| Compound | Symmetry | Theory | Result |
|---|---|---|---|
| rhombohedral TlAg2AlF6 | R-3, #148 | r2SCAN | me* (∥ ab) 0.80 m0; me*[001] 0.63 m0 |
| monoclinic Li4CuWO6 | C2, #5 | r2SCAN | electron effective mass along the a axis 7.7 m0; electron mass parallel to the b-axis 8.6 m0 |
| monoclinic Na2VOF4 | C2/c, #15 | r²SCAN+U | electron effective mass at 6° from c* 36 m0 |
| monoclinic AgZn3F8 | Cm, #8 | r2SCAN | electron mass 8° off the [101] direction 4.5 m0; electron mass parallel to the b-axis 6.4 m0; electron mass 28° off the [10−1] direction 21 m0 |